Ru(0001) surface with a 1/4 ML p(2×2) oxygen adlayer in hcp hollow sites, I atom (bonded to Ti, and to Ru of the surface) of intact adsorbed TiI4, adsorption density 0.99 nm⁻² by r²SCAN ΔSCF on r²SCAN+rVV10 geometries (remark: not checked against measurements; partly dissociated, with a bond stretched by over 18%; at best metastable, as a reacted form is lower; a bond of the surface opens) -> core-level I 3d5/2 binding-energy shift (relative to I bonded to Ti in gaseous titanium tetraiodide, after adding the adsorbate-free surface's work function) -1.62 eV, initial-state part of the I 3d5/2 shift (relative to I bonded to Ti in gaseous titanium tetraiodide, after adding the adsorbate-free surface's work function) 0.57 eV, final-state (screening) part of the I 3d5/2 shift (relative to I bonded to Ti in gaseous titanium tetraiodide, after adding the adsorbate-free surface's work function) -2.19 eV
(2×2)-O_fcc/Ir(111) at θ_O = 0.25, I atom (bonded to 3 Ir of the surface; accepting an H bond from O) of reacted HI (split into I (on Ir) and H (on O)), adsorption density 0.98 nm⁻² by r²SCAN ΔSCF on r²SCAN+rVV10 geometries (remark: not checked against measurements; other products may be lower) -> ΔBE(I 3d5/2) vs. I bonded to H in HI(g) (adsorbate-free surface work function Φ added) -2.12 eV, I 3d5/2 CLS in the initial-state approximation, relative to I bonded to H in gas-phase HI, after addition of the adsorbate-free slab's work function 1.97 eV, final-state contribution to the I 3d5/2 core-level shift relative to I bonded to H in gas-phase HI, with the work function of the adsorbate-free surface added -4.09 eV
non-crystalline Al2O3 carrying 7.2 OH per nm² of surface, I atom (bonded to Hf, and to Al of the surface) of intact adsorbed HfI4, adsorption density 0.90 nm⁻² by PBEsol ΔSCF on r²SCAN+rVV10 geometries (remark: not checked against measurements; one small patch, and a learned potential made the glass; the surface is metastable, as it has a lower form; a bond of the surface opens) -> I 3d5/2 core-level shift with respect to Hf-bound I in gaseous HfI4 -2.31 eV
bare Mo(110), I atom (bonded to 3 Mo of the surface) of reacted HI (split into I (on Mo) and H (on Mo)), coverage 0.89 per nm² by r²SCAN ΔSCF on r²SCAN+rVV10 geometries (remark: not checked against measurements; other products may be lower) -> ΔBE(I 3d5/2) vs. I bonded to H in HI(g) (adsorbate-free surface work function Φ added) -2.75 eV, I 3d5/2 CLS in the initial-state approximation, relative to I bonded to H in gas-phase HI, after addition of the adsorbate-free slab's work function 0.99 eV, final-state contribution to the I 3d5/2 core-level shift relative to I bonded to H in gas-phase HI, with the work function of the adsorbate-free surface added -3.74 eV
clean (010)-oriented NiSi surface (Pnma convention, b shorter than a and c), I atom (bonded to Si and Ni of the surface; one of 2 alike) of reacted SiI4 (split into I2Si (on Ni and Si) and 2 × I (on Ni and Si)), adsorption density 0.89 nm⁻² by PBEsol ΔSCF on r²SCAN+rVV10 geometries (remark: not checked against measurements; the thin slab distorts; the surface is metastable, as it has a lower form; other products may be lower) -> ΔBE(I 3d5/2) vs. I bonded to Si in SiI4(g) (adsorbate-free surface work function Φ added) -2.23 eV
clean Si(100)-p(2×2) with buckled dimers, I atom (in H2ISi; bonded to Si, and to Si of the surface) of reacted SiH2I2 (split into H2ISi (on Si) and I (on Si)), adsorption density 0.85 nm⁻² by HSE06 ΔSCF on r²SCAN+rVV10 geometries (remark: not checked against measurements; other products may be lower) -> I 3d5/2 core-level shift with respect to Si-bound I in gaseous SiH2I2 -0.84 eV
non-crystalline SiO2 carrying 4.1 OH per nm² of surface, I atom (in H2ISi; bonded to Si; accepting an H bond from O) of the adsorbed product of the step O-H* + SiH2I2 → O-SiH2I* + HI, adsorption density 0.69 nm⁻² by HSE06 ΔSCF on r²SCAN+rVV10 geometries (remark: not checked against measurements; one small patch, and a learned potential made the glass; the surface is metastable, as it has a lower form; the product may have lower forms) -> I 3d5/2 core-level shift with respect to Si-bound I in gaseous SiH2I2 -0.30 eV